zircon-type ZrSiO4, substitutional P impurity at the Si site, charge +1, atom: Zr with 8 O at 2.12 to 2.36 Å, 3.0 Å from the defect by HSE06 ΔSCF on r2SCAN geometries (remark: such values missed their lab check, which had only other elements) → Zr 3d core-level binding energy shift from the defect-free crystal 0.46 eV
monoclinic zirconium dioxide (P21/c, no. 14), substitutional In impurity at the Zr site, charge -1, atom: Zr with 7 O at 2.00 to 2.29 Å, 3.9 Å from the defect by HSE06 ΔSCF on r2SCAN geometries (remark: such values missed their lab check, which had only other elements) → Zr 3d core-level binding energy shift from the defect-free crystal -0.29 eV